Calculated properties

With r²SCAN+rVV10, we obtain for tetragonal AlAg5 [#123] (-0.75% uniaxial strain along [100]) a density of states within about 0.2 eV of the Fermi level of 0.272 states/eV per atom. Calculations on rhombohedral Cu3Pt2 [#166] (+1.2% biaxial strain in the (0001) plane) with PBEsol yield a density of states within about 0.2 eV of the Fermi level of 0.386 states/eV per atom, an energy relative to the unstrained cell of 4.416 meV/atom and a mean in-plane stress, positive in tension of 4.317 GPa.